| Formula | Space group | System | Functional | Remark | Result |
|---|---|---|---|---|---|
| monoclinic HfZr2N3 | P2/m, no. 10 | neutral vacancy on the Zr sublattice (site 2 of 3), 24-atom cell | PBE | - | density of states within about 0.4 eV of the Fermi level 0.266 states/eV per atom |
| Cd4SeS3 | Pm-3m | - | PBE | doubtful | density of states within about 0.4 eV of the Fermi level 0.088 states/eV per atom |
| Ti5Ge3 | P63/mcm | neutral Ge vacancy, 32-atom cell | PBEsol | - | density of states within about 0.4 eV of the Fermi level 0.868 states/eV per atom |
| orthorhombic TiWSi4 | F222, no. 22 | neutral vacancy on the Ti sublattice, 36-atom cell | PBEsol | - | density of states within about 0.4 eV of the Fermi level 0.318 states/eV per atom |
| tetragonal LaAuAl3 | I4mm, no. 107 | - | PBE+D3 | - | density of states within about 0.4 eV of the Fermi level 0.294 states/eV per atom |
| rhombohedral Sn2Pb3Ge5 | R3m, no. 160 | Bi substitutional on Sn (site 1 of 2), 25% Bi | PBEsol | - | density of states within about 0.4 eV of the Fermi level 0.205 states/eV per atom |
| monoclinic Hf3Nb2C5 | C2/m, no. 12 | N substitutional on C (site 3 of 3), 1 in 15 | PBEsol | doubtful: it relaxed to a cell whose proportions differ from the given one's by over 8% | density of states within about 0.4 eV of the Fermi level 0.281 states/eV per atom |
| hexagonal LaRu3GeSi | P-6c2, no. 188 | - | PBE | - | density of states within about 0.4 eV of the Fermi level 0.801 states/eV per atom |
| cubic LiMg3Ag4 | Im-3m, no. 229 | Mn substitutional on Li, 1 in 4 | r²SCAN | - | density of states within about 0.4 eV of the Fermi level 0.317 states/eV per atom; spin polarisation near the Fermi level -11.57 %; net spin moment of the cell 4.146 μB; largest spin moment on one atom 4.293 μB |
| 1T-platinum ditelluride | - | - | PBE+D3(BJ) | - | density of states within about 0.4 eV of the Fermi level 0.387 states/eV per atom |
| MoSTe | P3m1 | neutral Mo-on-Te antisite (site 2 of 4), 36-atom cell | rev-vdW-DF2 | doubtful | density of states within about 0.4 eV of the Fermi level 0.251 states/eV per atom |
| orthorhombic Ti5V3Si8 | Cmmm, no. 65 | neutral vacancy on the Ti sublattice (site 1 of 3), 32-atom cell | LDA | - | density of states within about 0.4 eV of the Fermi level 0.714 states/eV per atom |
| monoclinic SiGe4C | Cm, no. 8 | - | PBEsol | - | density of states within about 0.4 eV of the Fermi level 0.260 states/eV per atom |
| tetragonal HfNbCN | P4/mmm, no. 123 | - | PBE | - | density of states within about 0.4 eV of the Fermi level 0.364 states/eV per atom |
| Zr3VC2N2 | C2/m | - | PBE | - | density of states within about 0.4 eV of the Fermi level 0.362 states/eV per atom |
| 2H-gold(10-10) surface | - | 15.1 Å film | PBE | - | density of states within about 0.4 eV of the Fermi level 0.329 states/eV per atom |
| Si4Ge3C | P-43m | N substituting for Ge, 1 in 12 | GFN1-xTB (tight binding) | - | density of states within about 0.4 eV of the Fermi level 0.139 states/eV per atom |
| NiAs-type CrTe | P63/mmc | I substituting for Te, 5.56% I | PBEsol | - | density of states within about 0.4 eV of the Fermi level 0.670 states/eV per atom; spin polarisation near the Fermi level 33.80 %; net spin moment of the cell 63.75 μB; largest spin moment on one atom 3.380 μB |
| CsOs2O6 | I41/amd | - | PBE | - | density of states within about 0.4 eV of the Fermi level 0.649 states/eV per atom |
| hexagonal LaSc7 | P-6m2, no. 187 | - | PBEsol | - | density of states within about 0.4 eV of the Fermi level 1.648 states/eV per atom; shear modulus (Hill average) 27.62 GPa; Young's modulus (Hill average) 70.00 GPa; highest zone-centre vibration of the computed cell 206.6 cm⁻¹; Poisson's ratio (Hill average) 0.267; longitudinal speed of sound in a polycrystal 4.791 km/s |
| orthorhombic SnGeSi | Pmm2, no. 25 | In substitutional on Sn (site 3 of 4), 25% In | LAK | - | density of states within about 0.4 eV of the Fermi level 0.097 states/eV per atom |
| trigonal TaNbN | P31m, no. 157 | Sb substitutional on Ta, 11.1% Sb | r²SCAN | - | density of states within about 0.4 eV of the Fermi level 0.377 states/eV per atom |
| Nb2CSn MAX phase | - | neutral vacancy on the C sublattice, 32-atom cell | PBEsol | - | density of states within about 0.4 eV of the Fermi level 0.513 states/eV per atom |
| tetragonal Au2GaSn2Bi | P-4m2, no. 115 | - | PBE | doubtful | density of states within about 0.4 eV of the Fermi level 0.499 states/eV per atom |
| Ni3Ga | Pm-3m | - | PBE | - | density of states within about 0.4 eV of the Fermi level 0.924 states/eV per atom; spin polarisation near the Fermi level -33.73 %; largest spin moment on one atom 0.282 μB |
| β-brass (CuZn) | - | Li substitutional on Zn, 12.5% Li | r²SCAN | doubtful: the k-mesh, or the interpolation on it, may be too coarse | density of states within about 0.4 eV of the Fermi level 0.269 states/eV per atom |
| monoclinic SnPtS2Te2 | P2/m, no. 10 | Br substitutional on Te, 25% Br | r²SCAN+rVV10 | - | density of states within about 0.4 eV of the Fermi level 0.296 states/eV per atom |
| rhombohedral FeNi | R-3m, no. 166 | neutral vacancy on the Fe sublattice, 32-atom cell | r²SCAN+rVV10 | - | density of states within about 0.4 eV of the Fermi level 0.877 states/eV per atom; spin polarisation near the Fermi level -69.53 %; net spin moment of the cell 53.36 μB; largest spin moment on one atom 2.861 μB |
| triclinic GeSi3C | P1, no. 1 | O substitutional on C (next to 3 Ge and 1 Si), 1 in 6 | r²SCAN | - | density of states within about 0.4 eV of the Fermi level 0.054 states/eV per atom |
| monoclinic Ge3Sn4Si | Cm, no. 8 | - | PBE | - | density of states within about 0.4 eV of the Fermi level 0.134 states/eV per atom; energy of mixing from Ge3Si5 and Ge3Sn5 in the Cm structure 33.97 meV/atom |
| monoclinic AgAlSb4O12 | P2/m, no. 10 | Sn substitutional on Sb (site 2 of 2), 25% Sn | PBE | doubtful | density of states within about 0.4 eV of the Fermi level 0.187 states/eV per atom |
| MoSiC2 | P63mc | Ga substituting for Si, 1 in 8 | PBEsol | - | density of states within about 0.4 eV of the Fermi level 0.434 states/eV per atom |